Simulation summary

Task: estimate the r2SCAN meta-GGA result for the orthorhombic Co3Mn2Ta(010) surface (space group Cmmm) (12.3 Å film).
Answer: calculated band gap 0.00 eV

Q: What does vdW-DF give for a V_Se^{0} center (site 2 of 10) in rhombohedral MoNb2Ta2Se10 (space group R3m) (45-atom cell)?
A: The density of states within about 0.4 eV of the Fermi level is 0.567 states/eV per atom.

Q: What does PBEsol+DMFT give for a (001) surface slab of iron(II) fluoride (about 10 Å thick) (remark: not the ground state)?
A: The largest lasting moment of a d shell in the paramagnet is 3.911 μB and the largest instantaneous moment of a d shell is 3.925 μB.

Q: What does HSE06 hybrid DFT give for an As_Si center in orthorhombic PdHfSi (space group Pnma) (1 in 8)?
A: The calculated gap between filled and empty levels is 0.000 eV.